Computed values

crystal & symmetry & system & functional & remark & isotropic ⁸⁹Y hyperfine coupling a [MHz] & axial ⁸⁹Y hyperfine coupling b (A∥ = a + 2b) [MHz] \\
\hline
wurtzite AlN & P63mc & Mg on Al's site next to Y on Al's site, charge +1, spin 1, about C1 symmetry, nucleus: Y with 5 N at 2.14 to 2.83 Å, part of the defect, 2.19 Å from the atom with the most spin & r2SCAN on HSE06 geometries & the isotropic part lacks core polarization & -6.07 & -7.10 \\
C-type yttrium oxide & - & germanium-oxygen pair (Ge$_\text{Y}$–O$_\text{i}$), charge 0, spin 1/2, on the Y site with 6 O at a mean 2.28 Å, about C1 symmetry, nucleus: Y with 7 O at 2.17 to 3.03 Å, 2.17 Å from the atom with the most spin & DD-PBE0 on HSE06 geometries & this charge is never the stable one; the isotropic part lacks core polarization & 4.47 & -0.33 \\
HfZrO4 & Pc & Y on Hf's site next to a vacancy of O, polar orthorhombic phase, Hf and Zr in alternate (001) planes, charge 0, spin 1/2, on the O site with 2 Hf and 1 Zr at a mean 2.11 Å, about C1 symmetry, nucleus: Y with 7 O at 2.21 to 3.02 Å, part of the defect, 3.8 Å from the atom with the most spin & DD-PBE0 on HSE06 geometries & the isotropic part lacks core polarization & -67.5 & -5.92 \\
monoclinic zirconia & - & aluminum-yttrium pair (AlZr–YZr), charge -1, spin 1/2, about C1 symmetry, nucleus: Y with 7 O at 2.16 to 2.57 Å, part of the defect, 2.57 Å from the atom with the most spin & r2SCAN on HSE06 geometries & this charge is never the stable one; the isotropic part lacks core polarization & -8.62 & -2.05 \\
ferroelectric orthorhombic hafnium oxide & - & yttrium-vacancy pair (YHf–VO), charge 0, spin 1/2, on the O site with 3 Hf at a mean 2.10 Å, about C1 symmetry, nucleus: Y with 7 O at 2.21 to 3.01 Å, part of the defect, 3.79 Å from the atom with the most spin & DD-PBE0 on HSE06 geometries & hardly checked against measurements for such a metal; the electron may be partly the host's own; the isotropic part lacks core polarization & -75.2 & -6.42 \\
rutile GeO2 & P42/mnm & Y on Ge's site, charge +1, spin 1, about C2v symmetry, nucleus: Y with 8 O at 2.04 to 2.85 Å, part of the defect, 2.32 Å from the atom with the most spin & PBEsol on HSE06 geometries & not a gapped ground state in this method; the isotropic part lacks core polarization & 2.75 & -0.02 \\
anatase titanium dioxide & - & yttrium on the titanium site (YTi), charge 0, spin 1/2, about C2v symmetry, nucleus: Y with 6 O at 2.12 to 2.33 Å, part of the defect, 2.33 Å from the atom with the most spin & r2SCAN on HSE06 geometries & a lower, rearranged state exists; the isotropic part lacks core polarization & 4.99 & -0.53 \\
alpha-alumina & R$\bar{3}$c & chlorine-yttrium pair (ClO–YAl), charge +2, spin 1/2, about C1 symmetry, nucleus: Y with 9 O at 2.07 to 3.01 Å and 1 Cl at 2.55 Å, part of the defect, 4.1 Å from the atom with the most spin & HSE06 & the isotropic part lacks core polarization & -9.14 & -2.94 \\